First-principles data

At the RPA@r²SCAN level, Y₂NiPdSi (space group Cm, monoclinic) shows an energy of mixing from Y2Ni2Si and Y2Pd2Si in the Immm structure of -0.925 meV/atom. At the DFT (LDA) level, Y₄NiPd₃Si₂ (space group Cm, monoclinic) (remark: doubtful: it includes the strain energy of another functional's geometry) shows an energy of mixing from Y2Ni2Si and Y2Pd2Si in the Immm structure of 3.552 meV/atom.